the reaction Al(C2H5)3* + CuCl* → Al(C2H5)3Cl* + Cu* on Al/Cu-terminated θ-CuAl2(101) | RPBE//rev-vdW-DF2 (remark: the path's real top is probably higher; only an estimate, as no saddle converged) | transition-state energy relative to the separately adsorbed reactants 0.87 eV
the reaction MoI2* + H* → MoI* + HI* on Mo(111) | rev-vdW-DF2 (remark: this method missed its lab check) | transition-state energy relative to the separately adsorbed reactants 2.49 eV
reaction Ti(CH3CH(CH3)O)* + H* → Ti* + CH3CH(CH3)OH* on Si/Ti-terminated C54-TiSi2(131) (axes a < b < c) | r2SCAN+rVV10//rev-vdW-DF2 (remark: the same calculation in rev-vdW-DF2 missed its lab check; the saddle is only one stage's, and another may be higher; DFT didn't follow the whole path) | transition-state energy relative to the separately adsorbed reactants 2.40 eV
Ir(acac)2* + H* → Ir(acac)* + Hacac* on Ir(211), Hacac: acetylacetone (enol), acac: acetylacetonate | r2SCAN+rVV10//rev-vdW-DF2 (remark: the same calculation in rev-vdW-DF2 missed its lab check; the saddle is only one stage's, and another may be higher; the barrier may be far too high, as the path may not begin at the reactant's lowest pose; DFT didn't follow the whole path) | transition-state energy relative to the separately adsorbed reactants 1.72 eV
reaction ZrBr4* + H* → ZrBr3* + HBr* on Al-terminated D023-ZrAl3(110) | rev-vdW-DF2 (remark: this method missed its lab check; the path's real top is probably higher; only an estimate, as no saddle converged) | transition-state energy relative to the separately adsorbed reactants 2.29 eV
the reaction cyclo[CCH2CHCHCCH2CHCH]* + O* → cyclo[CCH2CHCHCCHCHCH]* + OH* on Rh(100) | rev-vdW-DF2 (remark: this method missed its lab check; a lower path, on which other bonds change too, may exist) | transition-state energy relative to the separately adsorbed reactants 1.04 eV
reaction Ru(acac)2(CO)2* + O* → Ru(CH3C(O)CHC(CH2)O)(acac)(CO)2* + OH* on Ru(10-15) precovered with 5.9 O per nm², 1.69 nm² cell, acac: acetylacetonate | rev-vdW-DF2 (remark: this method missed its lab check on clean surfaces' barriers; the layer rearranges into a higher form than its reference, and a lower one may exist; the search may have missed a lower arrangement of the layer) | transition-state energy relative to the separately adsorbed reactants 1.54 eV